We ran DFT-PBE on NiRhAl [P3m1] and found that its resistivity–mean free path product in the basal plane is 7.357 10⁻¹⁶ Ω m² and its ρλ product along [001] is 18.15 10⁻¹⁶ Ω m².
We ran revPBE+D3(BJ) on hcp Li (-1.5% [0001] uniaxial strain) and found that its resistivity–mean free path product in the basal plane is 8.754 10⁻¹⁶ Ω m² and its ρλ product along [001] is 8.691 10⁻¹⁶ Ω m².
We ran DFT-r2SCAN on Y<sub>2</sub>C [R-3m] (-1.5% [0001] uniaxial strain) and found that its resistivity–mean free path product in the basal plane is 17.74 10⁻¹⁶ Ω m², its ρλ product along [001] is 48.05 10⁻¹⁶ Ω m², its E(ε) − E(0) is 1.785 meV atom⁻¹ and its uniaxial normal stress (compression negative) is -1.707 GPa.
When YB<sub>2</sub> [P6/mmm] (lattice fixed to that of ScB<sub>2</sub>) is calculated with DFT-r2SCAN, the resistivity–mean free path product in the basal plane is 9.041 10⁻¹⁶ Ω m² and the ρλ product along [001] is 12.55 10⁻¹⁶ Ω m².
We ran DFT-PBEsol on SrGe<sub>2</sub> [P6/mmm] and found that its resistivity–mean free path product in the basal plane is 12.39 10⁻¹⁶ Ω m² and its ρλ product along [001] is 26.66 10⁻¹⁶ Ω m².
We ran DFT-PBE on AlCu [P3m1] and found that its resistivity–mean free path product in the basal plane is 10.28 10⁻¹⁶ Ω m² and its ρλ product along [001] is 9.715 10⁻¹⁶ Ω m².
When RuNbN2 [P-6m2] (on the lattice of TaNbN2) is calculated with DFT-PBEsol, the resistivity–mean free path product in the basal plane is 9.610 10⁻¹⁶ Ω m² and the ρλ product along [001] is 7.025 10⁻¹⁶ Ω m².
When TiAl [P-6m2] is calculated with DFT-r2SCAN, the resistivity–mean free path product in the basal plane is 7.108 10⁻¹⁶ Ω m² and the ρλ product along [001] is 11.33 10⁻¹⁶ Ω m².